DFT results

According to hybrid DFT (HSE06), a two-dimensional crystal of CrO6Te (space group Pm, no. 6) (2-layer-thick film) (remark: doubtful) has a calculated band gap of 1.72 eV.

At the DFT-PBE level, Al3AsN2(11-20) surface (space group P3m1, no. 156) (thickness t = 6.5 Å) shows a calculated minimum direct energy gap of 0.543 eV.

At the PW91 level, B2 AlNi(1 1 0) surface (space group Pm-3m, no. 221) (thickness t = 18.2 Å) (remark: doubtful: it includes the strain energy of another functional's geometry) shows a surface energy σ of 1.48 J/m2.

According to PBE+D3(BJ), Hf2S6Zr (space group R-3, no. 148) has a volume of 21.7 Å³/atom.

At the DFT-PBEsol level, the V_O⁰ defect (5-fold site) in KMnO2 (space group Pnma, no. 62) (32-atom supercell) shows a total spin magnetic moment of the cell of 0.000 Bohr magnetons and a maximum spin magnetic moment on a single atom of 2.908 Bohr magnetons.

According to DFT (r2SCAN), D023 Al3Hf(1 0 0) surface (thickness t = 5.9 Å) has a calculated band gap of 0.00 eV. Experimentally, bulk Al3Hf (I4/mmm) has a band gap of 0 eV (metallic, no gap).

At the rev-vdW-DF2 level, the C_N defect (site 5 of 6) in AlBN2 (space group Cm, no. 8) (site fraction 1/18) shows a substitutional energy of 3.95 eV.

According to DFT-PBEsol, P substituting for S in Cu2ZnSnS4 (space group I-42m) (1 in 16) has a calculated ε(lowest unoccupied) − ε(highest occupied) of 0.000 eV.